Computed values

According to r2SCAN meta-GGA, AlGaNbTi in No. 47 has an enthalpy of formation of -0.44 eV per atom. According to r2SCAN meta-GGA, PtAgPS₂ in No. 36 has an effective hole mass parallel to a of 0.29 m_0, a hole effective mass along the b axis of 0.75 m_0 and a mh* (∥ c) of 1.3 m_0. According to r2SCAN+rVV10, ThTlLiSe₃ in No. 63 has an effective hole mass parallel to a of 0.55 m_0, a hole effective mass along the b axis of 1.1 m_0 and a mh* (∥ c) of 1.8 m_0. According to r2SCAN meta-GGA, ZnZrSc₂ in No. 123 has a reflection dip wavelength λ_dip of 660 nm and a R at the reflectance dip of 49 %. According to r2SCAN meta-GGA, the 155Gd Mössbauer resonance in ZnGdSbO in No. 129 has a Gd Mössbauer isomer shift with respect to a source in SmPd₃ of 0.56 mm/s, an eQV_zz(Gd) of 8.17 mm/s, a main component Vzz of the EFG tensor at Gd of 18.6 ×10²¹ V/m² and an EFG asymmetry parameter η at the Gd site of 0.00. At the r2SCAN meta-GGA level, Ca2Au3ZnGe4 in P-4m2 shows an imaginary dielectric function ε2 (interband only) at 3 eV of 14 and an imaginary dielectric function ε2 (interband only) at 5 eV of 6.1. At the r2SCAN meta-GGA level, PuLi₂Na₃O₆ in No. 12 shows an enthalpy of formation of -2.23 eV per atom. At the r2SCAN+rVV10 level, AsS (arsenic monosulfide) in No. 12 shows a m*_DOS (electrons) of 0.74 m_0, a Nc at room temperature of 1.6e+19 cm^-3, a gap to the next-higher conduction band of 0.75 eV, an effective mass of holes of 0.60 m_0, a valence band DOS mass of 1.0 m_0 and a hole effective density of states (Nv) at room temperature of 2.5e+19 cm^-3. According to r2SCAN meta-GGA, the 119Sn Mössbauer resonance in Sn₃Rh₂NiScLa₂ in No. 38 has an average Mössbauer isomer shift (IS) referenced to CaSnO₃ or SnO₂ of 1.79 mm/s. According to r2SCAN meta-GGA, Ba7In3N2 in Cmmm has a net magnetization of 0.00 Bohr magnetons per atom. At the r2SCAN meta-GGA level, Al₄RhRu₃ in No. 139 shows a spectral reflectance R(λ) at 450 nm of 39 %, a spectral reflectance R(λ) at 550 nm of 32 %, a spectral reflectance R(λ) at 633 nm of 33 % and a spectral reflectance R(λ) at 650 nm of 37 %. At the r2SCAN meta-GGA level, Ir₂Rh₆Ni in No. 2 shows a C44 of 101 GPa, a C55 of 96.5 GPa, a C66 of 152 GPa, a C14 of 0.7 GPa, a C15 of 10.5 GPa and a C16 of -0.5 GPa. According to r2SCAN meta-GGA, In₅Co₂La₄ in No. 10 has a Fermi-level density of states of 0.65 per eV per atom. At the r2SCAN meta-GGA level, AgY₃O₆ in No. 2 shows a mean atoms-in-molecules (AIM) basin volume for Ag of 15.3 Å³, a mean atoms-in-molecules (AIM) basin volume for Y of 12.3 Å³ and a mean atoms-in-molecules (AIM) basin volume for O of 13.8 Å³. At the r2SCAN meta-GGA level, LaYIr2Ge4 in Immm shows an average interband contribution to Im(ε) in the 800–2500 nm range of 25. At the r2SCAN+rVV10 level, C7H5NdO7S in P-1 shows a C24 of 2.8 GPa, a C25 of 4.6 GPa, a C26 of 3.9 GPa, a C34 of 13.8 GPa, a C35 of 12.2 GPa and a C36 of 4.4 GPa.